Task: estimate the r²SCAN+rVV10 result for monoclinic Te₂O₅(101̄)/rhombohedral Al₂O₃(0001).
Answer: interfacial work of separation 1.37 J/m2, shortest interatomic distance across the interface 1.79 Å and dipole potential step across the interface 0.637 eV

Q: What does r²SCAN+rVV10 give for cubic Li₂O(111)/cubic BP(111)B?
A: The interfacial work of separation is 1.52 J/m2, the shortest interatomic distance across the interface is 1.34 Å and the dipole potential step across the interface is -3.42 eV.

Q: What does r²SCAN+rVV10 give for orthorhombic BaI₂(001)/TiO₂(101) [P4₂/mnm]?
A: The interfacial work of separation is 0.623 J/m2, the shortest interatomic distance across the interface is 2.70 Å and the dipole potential step across the interface is -0.427 eV.

Q: What does r²SCAN+rVV10 give for orthorhombic MgTi₂O₅(110)/orthorhombic InGaN₂(010) [wurtzite (10-10)]?
A: The interfacial work of separation is 2.19 J/m2, the shortest interatomic distance across the interface is 1.95 Å and the dipole potential step across the interface is 0.132 eV.